{"formula": "BNiRh2Ti", "sg": "P4/mmm", "xc": "MACE-MPA-0 (machine-learned potential)", "bulk modulus B0 [GPa]": 214}
{"formula": "PdSi2V2", "sg": "Immm", "xc": "r2SCAN meta-GGA", "DOS within ~0.2 eV of EF [states/eV per atom]": 0.585}
{"formula": "LaO4W", "sg": "Cmmm", "xc": "r2SCAN meta-GGA", "DOS within ~0.2 eV of EF [states/eV per atom]": 0.394, "arithmetic mean of the Voigt and Reuss shear moduli [GPa]": 51.50, "VRH Young's modulus [GPa]": 140.7, "Voigt-Reuss-Hill Poisson ratio ν_VRH": 0.365, "longitudinal sound velocity vl (polycrystalline) [km s⁻¹]": 5.724, "transverse elastic wave velocity in the polycrystal [km s⁻¹]": 2.637}
{"formula": "NbS2Se2Sn", "sg": "P-3m1", "xc": "r2SCAN+rVV10", "average volume per atom [Å^3/atom]": 22.6}
{"formula": "Cs2SrCdCl6", "sg": "Fm-3m", "case": "-0.8% biaxial strain in the (110) plane", "xc": "DD-PBE0", "calculated energy band gap [eV]": 7.43}
{"formula": "AsCuN2", "sg": "I-42d", "xc": "PET-OMAD-S (machine-learned potential)", "lowest q = 0 optical phonon frequency ν_opt (minus sign if imaginary) [cm⁻¹]": 90.23, "mean κ_lat (T = 300 K) [W/(m·K)]": 6.119, "κL (⊥ c, 300 K) [W/(m·K)]": 5.574, "c-axis lattice thermal conductivity at 300 K [W/(m·K)]": 7.209, "Tr(κL)/3 at 300 K with zero isotopic mass variance [W/(m·K)]": 6.150}
{"formula": "GeHf2N", "sg": "P6_3/mmc", "xc": "PET-OMat-S (machine-learned potential)", "arithmetic mean of the Voigt and Reuss shear moduli [GPa]": 81.31, "VRH Young's modulus [GPa]": 209.3, "C11 [GPa]": 246.0, "C12 [GPa]": 120.0, "C13 [GPa]": 120.0, "C33 [GPa]": 263.0}
{"formula": "Cu3S2", "sg": "R32", "xc": "AM05", "DOS within ~0.4 eV of EF [states/eV per atom]": 0.725}